HSE06@PBE gives a two-dimensional structure of InGaSSe [P3m1, No. 156] (thickness of 4 layers) (remark: doubtful) an electron affinity χ of 3.91 eV. Experimentally, SiO2 (phase not stated) has an electron affinity of 0.9 eV. DFT-r2SCAN gives the (100) surface of α-cristobalite SiO2 [P41212] (5.0 Å film) an electron affinity χ of 2.55 eV. HSEsol gives ScInO3 (0001) [R-3, No. 148] (19.1-Å-thick slab) an electron affinity χ of 2.79 eV. DFT-PBEsol predicts that monoclinic In2Ge2O7 (110) (5.2-Å-thick slab) has an electron affinity χ of 5.75 eV. DFT-r2SCAN predicts that a two-dimensional structure of B2PN has an electron affinity χ of 2.96 eV. DFT-PBEsol gives Cd3Hg2S3Se2 (11-20) [R3m, No. 160] (8.6-Å-thick slab) an electron affinity χ of 4.58 eV. DFT-PBEsol predicts that C2Si (11-20) [P3m1, No. 156] (5.9-Å-thick slab) has an electron affinity χ of 4.75 eV. MS2 predicts that the (11-20) surface of Cd2SSe [P3m1] (6.3 Å film) has an electron affinity χ of 3.92 eV. Experiment gives ZnO (P63mc) an electron affinity of 4.2 eV (approximate). PBE+D3 predicts that rock-salt ZnO (001) (13.0-Å-thick slab) has an electron affinity χ of 4.50 eV. When ZrO2 (phase not stated) is measured, the electron affinity is 2.5 eV. DFT-PBE predicts that monoclinic ZrO2 (001) [P21/c, No. 14] (10.4-Å-thick slab) has an electron affinity χ of 3.42 eV. HSE06@PBE predicts that Sr2HfZrO6 (100) [I4/m, No. 87] (8.6-Å-thick slab) has an electron affinity χ of 1.85 eV. Experiment gives Si3N4 (amorphous) an electron affinity of 2 eV. HSE06@PBE gives beta-Si3N4 (0001) (7.3-Å-thick slab) an electron affinity χ of 3.48 eV. DFT-PBE predicts that the (11-20) surface of Li2FCl [P3m1] (10.7 Å film) has an electron affinity χ of 1.76 eV. PBE+D3(BJ) gives a two-dimensional structure of HfPtS4 [P2/m, No. 10] (thickness of 3 layers) (remark: doubtful: the cells may differ in a second way, such as a distortion that only some of them made, so their differences needn't come from the stated change) an electron affinity χ of 5.18 eV. DFT-HSE06 gives Se substituting for S (next to 1 Mo and 2 W) in a sheet of WMoS4 (1 in 24) (remark: doubtful) an electron affinity χ of 3.78 eV. DFT-PBEsol gives a two-dimensional structure of Sc3Sb3SeS2Te6 (remark: doubtful) an electron affinity χ of 3.47 eV. PBE0@PBE gives a two-dimensional structure of Ga2TeSe [Cm, No. 8] (layer number N = 1) (remark: doubtful) an electron affinity χ of 3.14 eV. HSE06@PBE predicts that the (101) surface of Bi2O2Se [I4/mmm] (7.4 Å film) has an electron affinity χ of 2.74 eV. HSE06@PBE gives GaAl2P3 (11-20) [P3m1, No. 156] (9.7-Å-thick slab) an electron affinity χ of 4.40 eV. DFT-PBE predicts that ScTaO4 (100) [Cmmm, No. 65] (13.3-Å-thick slab) has an electron affinity χ of 5.80 eV. DFT-r2SCAN gives antifluorite Na2Te (111) (16.4-Å-thick slab) an electron affinity χ of 1.42 eV. DFT-PBE gives the (100) surface of tetragonal YOCl [P4/nmm] (5.9 Å film) an electron affinity χ of 3.21 eV. DFT (LDA) predicts that a two-dimensional structure of Hf4ZrSe10 [C2/m, No. 12] (thickness of 2 layers) has an electron affinity χ of 5.38 eV. PBE+D3 gives a two-dimensional structure of BiSbSeTe2 [R3m, No. 160] (thickness of 3 layers) (remark: doubtful) an electron affinity χ of 4.68 eV. Measurements on CuInSe2 (chalcopyrite, I-42d) find an electron affinity of 4.58 eV (300 K). revPBE+D3 predicts that chalcopyrite CuInSe2 (110) [I-42d, No. 122] (6.1-Å-thick slab) has an electron affinity χ of 4.34 eV. HSE06@PBE predicts that MgHg2Te3 (100) [I-4m2, No. 119] (6.9-Å-thick slab) has an electron affinity χ of 3.79 eV. PBE+D3(BJ) gives a two-dimensional structure of BiSb3Te6 [Cm, No. 8] (thickness of 2 layers) an electron affinity χ of 4.30 eV. DFT-PBEsol gives Cd2ZnSeTe2 (11-20) [P3m1, No. 156] (6.6-Å-thick slab) an electron affinity χ of 3.85 eV. PBE+D3(BJ) predicts that GeSiO4 (100) [Cmmm, No. 65] (12.1-Å-thick slab) has an electron affinity χ of 5.30 eV. PBE+D3(BJ) predicts that a two-dimensional structure of CdMgCl4 [C2/m, No. 12] (thickness of 5 layers) has an electron affinity χ of 3.88 eV. DFT-r2SCAN predicts that a thin film exposing the (010) face of HfZrO4 (thickness t ≈ 10 Å (ordered-cell indices), S substitution at the outermost O sites) has an electron affinity χ of 4.57 eV. DFT-PBEsol predicts that In2AlP2Sb (010) [Imm2, No. 44] (4.2-Å-thick slab) has an electron affinity χ of 3.65 eV.